Simulation summary

* Al2GaN3 (space group P3m1, no. 156), +0.5% (0001) biaxial strain: PBE hole effective mass mh* harmonically averaged over directions 0.720 m_e, strain energy per atom 0.652 meV atom⁻¹, average in-plane stress (tensile positive) 2.063 GPa
* SiO2 (space group Ima2, no. 46), +0.75% (100) biaxial strain: PBEsol (remark: doubtful) hole effective mass mh* harmonically averaged over directions 4.421 m_e
* tausonite (TiSrO3), -1% (001) biaxial strain: PBE (remark: doubtful) hole effective mass mh* harmonically averaged over directions 1.188 m_e
* Ga5P3As2 (space group R3m, no. 160), -4.5% strain along the [1-100] axis, no transverse cell relaxation: vdW-DF2 hole effective mass mh* harmonically averaged over directions 0.161 m_e
* MoWSe2Te2 (space group P-6m2, no. 187): r2SCAN+D3(BJ) hole effective mass mh* harmonically averaged over directions 0.625 m_e, isotropic shear modulus μ (Hill approximation) 35.58 GPa, E_Hill 85.19 GPa, elastic stiffness c11 164.4 GPa, elastic stiffness c12 33.85 GPa
* SnSi5C6 (space group P3m1, no. 156): PBEsol hole effective mass mh* harmonically averaged over directions 0.598 m_e, isotropic shear modulus μ (Hill approximation) 156.9 GPa, E_Hill 373.9 GPa, elastic stiffness c11 428.3 GPa, elastic stiffness c12 106.1 GPa
* Ti2LaLiO6 (space group Pmm2, no. 25): PBE+U (remark: doubtful) hole effective mass mh* harmonically averaged over directions 1.465 m_e
* ZnHgCd2Se4 (space group Cm, no. 8): r²SCAN hole effective mass mh* harmonically averaged over directions 0.457 m_e